Simulation summary

HfO$_{7}$Si$_{2}$V (C2), at 3 GPa | HSE06 | largest local magnetic moment (spin contribution) 2.420 μ_B
Ba2IrZnO6 (Fm-3m), at 6 GPa | MS-B86bl (remark: not the ground state) | largest local magnetic moment (spin contribution) 1.473 μ_B